Computed values

PET-OMat-S (machine-learned potential) gives TiTa2Co9 (P4/mmm) a C$_{44}$ of 160.8 GPa, a polycrystalline Poisson's ratio ν (Hill average) of 0.282, an isotropic aggregate V$_P$ of 5.754 km/s, an isotropic aggregate V$_S$ of 3.170 km/s and a Debye temperature Θ$_D$ from the average sound velocity of 461.7 K.
r²SCAN predicts that Nb$_3$Cu (Pm$\bar{3}$m) (cell parameters taken from Zr$_3$Cu) has an average nearest-neighbor distance ⟨d$_{NN}$⟩ of 3.042 Å and an average of the 12 shortest interatomic distances from the Nb site of 3.042 Å.
PBE+rVV10L gives CdHgBe$_2$S$_4$ (P3m1) (under uniaxial strain of -0.75% in the [0001] direction) a cell volume per atom of 19.7 Å³ per atom.
PBE predicts that TiTaRe$_2$ (Pmmm) has a cell volume per atom of 15.7 Å³ per atom.
WC predicts that HfMoC$_2$ (R$\bar{3}$m) has a near-Fermi-level density of states (DOS, window half-width ≈ 0.2 eV) of 0.316 states/eV per atom and a mean Fermi velocity ⟨v$_F$⟩ of 5.141 10⁵ m/s.
PBE predicts that Co$_4$Pt$_2$TiNiAl$_8$ (Imm2) (+1% isotropic strain within the (001) plane) has a near-Fermi-level density of states (DOS, window half-width ≈ 0.4 eV) of 0.547 states/eV per atom, a strain energy of 1.903 meV atom⁻¹ and a ⟨σ$_∥$⟩ (tension positive) of 2.414 GPa.
LAK gives a sheet of WMo3SSe7 (-2% biaxial strain in its plane) a hole effective mass (harmonic mean over directions) of 0.586 m_0, a strain energy of 12.40 meV atom⁻¹ and a mean in-plane stress (σ$_{xx}$ + σ$_{yy}$)/2 (negative in compression) of -3.108 N/m.
r²SCAN predicts that InGa$_3$As$_2$Sb$_2$ (Amm2) (+3% isotropic strain within the (010) plane) has a strain energy of 16.78 meV atom⁻¹ and a ⟨σ$_∥$⟩ (tension positive) of 3.196 GPa.
PBEsol gives LaAg2 (P6/mmm) (on the lattice of LaCu2) an average nearest-neighbor distance ⟨d$_{NN}$⟩ of 2.685 Å and an average of the 3 shortest interatomic distances from the Ag site of 2.475 Å.
PBEsol predicts that Ta$_2$NbPO$_{10}$ (Pmm2) has a cell volume per atom of 11.4 Å³ per atom.
PBE gives ZnMgSeTe (P3m1) an E$_f$ of -0.74 eV per atom.
In experiments on Si0.5Ge0.5 (alloy, amorphous), the optical gap is 1.43 eV (film, hydrogenated a-Si,Ge:H, about 50 at.% Ge, magnetron sputtered, Tauc plot). HSE06@PBE gives SiGe (Cm) a calculated VBM–CBM gap of 1.04 eV.
MACE-MPA-0 (machine-learned potential) predicts that Si$_3$N$_2$P$_2$ (Pm) has a minimum optical phonon frequency ω$_{min}$ at the Γ point (imaginary modes negative) of 60.01 cm-1.
RPBE gives lead scandium antimonate (Pb$_2$ScSbO$_6$) (Amm2) a hole effective mass (harmonic mean over directions) of 1.601 m_0.
PBEsol predicts that a nanosheet of germanium(II) sulfide (GeS) has an average in-plane Young's modulus Y$_{2D}$ of 32.45 N/m.
Experiment gives unstrained Ti (α, hcp, P63/mmc) a density of 4.507 g/cm³. PBE predicts that fcc titanium (+3% isotropic strain within the (110) plane) has a density of 4.434 g cm⁻³, an average nearest-neighbor distance ⟨d$_{NN}$⟩ of 2.831 Å, a shortest center-to-vertex distance in the Ti coordination polyhedron of 2.831 Å, a largest Ti–ligand distance in the first coordination shell of 2.992 Å and a perpendicular strain ε$_⊥$ along the (110) normal of -2.549 %.
PBE+D3(BJ) gives ReMoS$_3$Se (P3m1) (at p = 6 GPa) a cell volume per atom of 16.3 Å³ per atom.
PET-OMAD-S (machine-learned potential) gives Sc$_3$Al$_2$GaN$_6$ (R3) a cell volume per atom of 12.4 Å³ per atom.
PBEsol gives a nanosheet of TiVO$_4$ (in-plane uniaxial ε = -0.75%, ⊥ shortest lattice translation) a lattice parameter a of 2.915 Å, a cell length b of 5.037 Å, an average nearest-neighbor distance ⟨d$_{NN}$⟩ of 1.932 Å, a separation of the outermost nuclei along the surface normal of 1.950 Å, a shortest center-to-vertex distance in the Ti coordination polyhedron of 1.950 Å and a largest Ti–ligand distance in the first coordination shell of 1.962 Å.
PBEsol predicts that MnFeCoNi$_5$ (Pmm2) (+3.6% isotropic strain within the (001) plane) has a magnetization M of 1.31 μ_B/atom.
PBE predicts that manganese(IV) oxide (MnO$_2$) (P4$_2$nm) (+1% isotropic strain within the (001) plane) has a perpendicular strain ε$_⊥$ along the (001) normal of -0.733 %.
optB88-vdW predicts that In$_2$SeS (R3m) (+1.5% isotropic strain within the (0001) plane) has a strain energy of 2.950 meV atom⁻¹ and a ⟨σ$_∥$⟩ (tension positive) of 1.033 GPa.
r²SCAN gives TbCuIn (P$\bar{6}$2m) (-2.25% isotropic strain within the (0001) plane) a calculated VBM–CBM gap of 0.00 eV.
PBEsol gives Hf3ZrO8 (P-42m) (-1% biaxial strain in the (001) plane) a minimum optical phonon frequency ω$_{min}$ at the Γ point (imaginary modes negative) of 87.21 cm-1, an average high-frequency dielectric constant of 5.244, a mean long-wavelength refractive index of 2.290 and a birefringence (n$_e$ − n$_o$) of -0.086.
PET-OMat-S (machine-learned potential) gives YPtBi (F-43m) (-4.5% biaxial strain in the (111) plane) a cell volume per atom of 24.3 Å³ per atom.
LDA gives thallium calcium bromide (TlCaBr$_3$) (Pm$\bar{3}$m) (cell parameters taken from CsCaBr$_3$) an electron effective mass m* of 0.48 m_0.
PBE gives a nanosheet of BiSbSe$_2$Te a lattice parameter a of 4.207 Å, a cell length b of 7.304 Å, an average nearest-neighbor distance ⟨d$_{NN}$⟩ of 2.905 Å and a separation of the outermost nuclei along the surface normal of 7.275 Å.
SevenNet-l3i5 (machine-learned potential) gives MgZn3S4 (P3m1) an E$_f$ of -0.96 eV per atom.
PBEsol gives NbSiC$_2$ (P3m1) an E$_f$ of 0.05 eV per atom.
PET-OMat-S (machine-learned potential) gives MgHgW$_2$O$_8$ (P2) a minimum optical phonon frequency ω$_{min}$ at the Γ point (imaginary modes negative) of 78.71 cm-1.
HSE06@PBE gives SnCdO2 (P4/nmm) a calculated minimum direct band gap of 1.887 eV.
Experimentally, unstrained BaTiO3 (P4mm) has an electronic permittivity of 5.8 (from n squared), a refractive index of 2.368 (at 589.3 nm, 298 K, constant from 20 to 105 C) and a size of the birefringence of 0.064 (single crystal, at 600 nm). PBE predicts that tetragonal perovskite barium metatitanate (under uniaxial strain of +0.8% in the [001] direction) has a minimum optical phonon frequency ω$_{min}$ at the Γ point (imaginary modes negative) of -117.2 cm-1, an average high-frequency dielectric constant of 5.770, a mean long-wavelength refractive index of 2.402 and a birefringence (n$_e$ − n$_o$) of -0.229.